Computed values

At the SevenNet-0+D3(BJ) (machine-learned potential) level, Cs2PbF2Br4 (C2/m) (remark: doubtful: it relaxed to a cell whose proportions differ from the given one's by over 8%) shows a volume of 33.3 Å3/atom.